Calculated properties

PbSnCS (P3m1)
functional: SCAN
calculated band gap Eg: 0.00 eV

tetragonal NbTiSr₂O₆ (P4/mmm), (001) in-plane biaxial strain of +1.5%
functional: GGA-PBEsol
ε⊥ (normal to the (001) plane): -0.750 %

zinc-blende GaN (F-43m)
functional: GGA-PBE
calculated minimum direct band gap: 1.449 eV
measured: band gap = 3.3 eV (zincblende, 0 K, direct)

orthorhombic GaCuSSe (Pmm2)
functional: MS2
remark: doubtful: the gap is so narrow that the bands may be inverted
hole conductivity effective mass (directional harmonic mean): 0.158 m0

orthorhombic VTiO₄ (Cmmm)
functional: GGA-PBEsol
cell volume per atom: 10.0 Å³/atom

monoclinic ZrCu (Cm), (001) in-plane biaxial strain of -0.5%
functional: r²SCAN
N(E) within ~0.2 eV of EF: 0.885 states/eV per atom
strain energy: 0.475 meV/atom
half-trace of the in-plane stress tensor (compression negative): -0.771 GPa

ZrWS₄, two-dimensional crystal, uniaxially strained in-plane by +1%, normal to a shortest lattice vector, remaining dimensions unchanged
functional: GGA-PBEsol
E_vac − EF: 6.10 eV

tetragonal MnCo₄C₂P (I4/mcm)
functional: GGA-PBE
largest single-site spin moment (m_max): 2.060 μB